First-principles data

m-HfO2, Li–Ca defect pair (Li_i–Ca_Hf), charge 0, spin 1/2, about C1 symmetry, nucleus: Hf with 7 O at 2.07 to 2.17 Å, 2.07 Å from the atom with the most spin; DD-PBE0 on HSE06 geometries (remark: this charge is never the stable one; the isotropic part lacks core polarization); isotropic component of the ¹⁷⁷Hf hyperfine tensor: -21.4 MHz; ¹⁷⁷Hf anisotropic hyperfine parameter b (A∥ = a + 2b): 0.85 MHz